DFT results

[r2SCAN+rVV10] SiS2(110) [Ibam] with a NiTe2(0001) [P-3m1] overlayer: shortest distance across the interface = 3.42 Å, interface dipole barrier = 0.15 eV
[r2SCAN] crystalline CuRu/amorphous HfO2 interface, interfacial oxygen 4.5 nm⁻² (remark: a learned potential made the glass): vacuum work function of the electrode cleaved from the insulator = 5.877 eV, W_sep (unrelaxed) = 2.025 J/m2
[r2SCAN] ErSi contact to Si(111), with interfacial Ge: energy per unit interface area = 0.87 J/m2
[r2SCAN+rVV10] Fm-3m ScN(100) on P-1 In4Sn3O12(01-1): work of separation per unit area = 1.38 J/m2, shortest distance across the interface = 2.13 Å, interface dipole barrier = -1.13 eV
[r2SCAN+rVV10] Sr(111) in contact with MnP-type NiGe(011) (remark: this method failed its lab check): interface separation energy = 2.14 J/m2, min(W_sep, 2γ_metal) = 0.86 J/m2, contact angle (CA) = 0 degrees
[r2SCAN+rVV10 with HSE06 band edges] Pt(111) [Fm-3m] on top of ZnS(0001)A [P63mc] [4H polytype] (remark: this method failed a lab check: a barrier's change between two metals on one substrate): barrier height Φ_Bn = 2.30 eV, barrier height Φ_Bp = 1.14 eV [experiment: Pt on ZnS: Schottky barrier for electrons = 1.84 eV (300 K)]
[r2SCAN with HSE06 band edges] Ba contact to AlGaSb2(110) (remark: this method failed a lab check: a barrier's change between two contacts on one III–V crystal; this method failed a lab check: a barrier's change between two nitrides or other such compounds on Si or Ge): barrier height Φ_Bn = 0.27 eV, barrier height Φ_Bp = 0.58 eV
[r2SCAN+rVV10] Pnma PbCl2(100) on Fm-3m LiH(100): work of separation per unit area = 0.15 J/m2, shortest distance across the interface = 2.72 Å, interface dipole barrier = -0.19 eV
[r2SCAN] crystalline Ta3HfN4/amorphous Al2O3 interface, interfacial oxygen 4.5 nm⁻² (remark: a learned potential made the glass): vacuum work function of the electrode cleaved from the insulator = 5.572 eV
[r2SCAN+rVV10 with HSE06 band edges] RbLaS2(10-14) [R-3m]/PbTiO3(210) [P4mm] heterointerface: hole barrier from the film into the substrate = 0.65 eV, electron barrier from the substrate into the film = 1.22 eV
[r2SCAN+rVV10] Ag(111) on LaB6(111) (calcium hexaboride structure): interface separation energy = 1.38 J/m2, min(W_sep, 2γ_metal) = 1.38 J/m2, contact angle (CA) = 84 degrees, interfacial distance = 2.14 Å
[r2SCAN+rVV10 with HSE06 band edges] Sr2Ta2O7(010) [Cmcm]/CuAlO2(01-12) [R-3m] heterointerface: hole barrier from the film into the substrate = -3.22 eV, electron barrier from the substrate into the film = -2.36 eV
[r2SCAN+rVV10 with HSE06 band edges] SbI3 on MoSi2N4: electron barrier from the bottom layer into the top layer = -0.452 eV
[r2SCAN+rVV10] BaTiO3(100) [P4mm] with a TiW(100) [Fd-3m] [bcc (100)] overlayer (remark: this method failed a lab check: work of separation): work of separation per unit area = 2.84 J/m2
[r2SCAN] largely disordered RuZr on amorphous HfO2 with 4.5 O/nm² between them (remark: a learned potential made the glass; this method failed its lab check): WF_eff = 4.040 eV
[r2SCAN+rVV10] P42/mnm RuO2(110) on Pc Ag2ZnSiS4(010) (remark: this method failed a lab check: work of separation): work of separation per unit area = 1.12 J/m2
[r2SCAN] Ti3Ca on amorphous HfO2 (remark: a learned potential made the glass; this method failed a lab check: effective work function on HfO₂): WF_eff = 3.212 eV
[r2SCAN+rVV10 with HSE06 band edges] InN(0001)A [P63mc]/GeSb2Te4(0001) [R-3m] heterointerface: hole barrier from the film into the substrate = -1.50 eV
[a dielectric-dependent hybrid+SOC] AgTaxNb1−xO3 (x = 0.5)/KNbO3 heterostructure grown on SrTiO3(001): hole barrier from the first layer into the second layer = 0.738 eV, theoretical band gap E_g of the first layer = 2.636 eV, theoretical band gap E_g of the second layer = 2.983 eV
[r2SCAN] ZrIr2 on CdTe(001): energy per unit interface area = 1.07 J/m2
[r2SCAN with HSE06's opening] a-SiO2/largely crystalline HfO2 with a layer of (Be,Sc)O_x, Be:Sc = 75:25 (remark: a learned potential made the glass): theoretical band gap E_g of the slab = 5.046 eV
[r2SCAN+rVV10] Ca(111) in contact with C(111) (diamond type): interfacial distance = 2.13 Å
[r2SCAN+rVV10 with HSE06 band edges] Ni(001) in contact with wurtzite-type ZnO(11−20): barrier height Φ_Bn = 0.17 eV [experiment: Ni on ZnO: Schottky barrier for electrons = 0.613 eV (MSM photodetector contact)]
[r2SCAN with HSE06 band edges] NiSi contact to Si(110), with interfacial Ge (remark: this method failed its lab check): barrier height Φ_Bn = 0.50 eV, barrier height Φ_Bp = 0.62 eV